DFT results

At the r2SCAN+rVV10 level, C6H16F2N4O2 (P1) shows a modulus of rigidity of 6.7 GPa, an E-modulus of 18.2 GPa, a Poisson's ratio of 0.37, a crystallographic density D_x of 1.53 g/cc, a bulk modulus of elasticity of 21.5 GPa and a universal anisotropy factor A_U of 6.7.

According to r2SCAN+rVV10, Y3As2Te (P-3m1) has a modulus of rigidity of 51.5 GPa, an E-modulus of 127 GPa, a Poisson's ratio of 0.23, a crystallographic density D_x of 5.81 g/cc, a bulk modulus of elasticity of 77.5 GPa and a universal anisotropy factor A_U of 0.71.

According to r²SCAN, Y5Ru2Zn (I4/mcm) has a modulus of rigidity of 20.0 GPa, an E-modulus of 54.0 GPa, a Poisson's ratio of 0.35, a crystallographic density D_x of 6.06 g/cc, a bulk modulus of elasticity of 59.1 GPa and a universal anisotropy factor A_U of 0.68.

According to r²SCAN, In4Sn5 (C2/m) has a modulus of rigidity of 19.0 GPa, an E-modulus of 50.3 GPa, a Poisson's ratio of 0.32, a crystallographic density D_x of 7.15 g/cc, a bulk modulus of elasticity of 46.2 GPa and a universal anisotropy factor A_U of 3.1.

At the r2SCAN+rVV10 level, CoFeSe2 (P-4m2) shows a modulus of rigidity of 20.1 GPa, an E-modulus of 49.1 GPa, a Poisson's ratio of 0.22, a crystallographic density D_x of 5.59 g/cc, a bulk modulus of elasticity of 26.3 GPa and a universal anisotropy factor A_U of 1.3.

At the r²SCAN level, SrCaB2O5 (Pbca) shows a modulus of rigidity of 37.3 GPa, an E-modulus of 96.8 GPa, a Poisson's ratio of 0.30, a crystallographic density D_x of 3.37 g/cc, a bulk modulus of elasticity of 75.8 GPa and a universal anisotropy factor A_U of 0.53.

At the r2SCAN+U level, NiU3O10 (P-1) shows a modulus of rigidity of 50.7 GPa, an E-modulus of 132 GPa, a Poisson's ratio of 0.30, a crystallographic density D_x of 7.69 g/cc, a bulk modulus of elasticity of 105 GPa and a universal anisotropy factor A_U of 2.4.

According to r2SCAN+rVV10, Ga4SnSb2Se (I-42m) has a modulus of rigidity of 31.3 GPa, an E-modulus of 78.5 GPa, a Poisson's ratio of 0.25, a crystallographic density D_x of 5.44 g/cc, a bulk modulus of elasticity of 53.3 GPa and a universal anisotropy factor A_U of 0.51.

According to r²SCAN, Ba6PdPt2Ag (R3) has a modulus of rigidity of 9.7 GPa, an E-modulus of 25.5 GPa, a Poisson's ratio of 0.32, a crystallographic density D_x of 5.77 g/cc, a bulk modulus of elasticity of 23.5 GPa and a universal anisotropy factor A_U of 0.25.

At the r2SCAN+rVV10 level, In3AsP2 (Cc) shows a modulus of rigidity of 32.0 GPa, an E-modulus of 82.9 GPa, a Poisson's ratio of 0.29, a crystallographic density D_x of 5.06 g/cc, a bulk modulus of elasticity of 67.0 GPa and a universal anisotropy factor A_U of 0.69.

At the r²SCAN level, Sc2Fe3Ga (R-3m) shows a modulus of rigidity of 70.6 GPa, an E-modulus of 174 GPa, a Poisson's ratio of 0.23, a crystallographic density D_x of 5.96 g/cc, a bulk modulus of elasticity of 108 GPa and a universal anisotropy factor A_U of 0.12.

At the r²SCAN level, Y2CoRuAl (Imm2) shows a modulus of rigidity of 36.6 GPa, an E-modulus of 97.3 GPa, a Poisson's ratio of 0.33, a crystallographic density D_x of 6.21 g/cc, a bulk modulus of elasticity of 92.7 GPa and a universal anisotropy factor A_U of 0.42.